First-principles data

Within vdW-DF-cx, an atomically thin sheet of CrSeTe (space group P3m1) (3 layers) is found to have a calculated band gap of 0.00 eV.
A (110) film of MgAg2La (about 10 Å thick (on the ordered crystal's own axes), with Y for the outermost La) was studied in RPBE, where its calculated band gap equals 0.00 eV.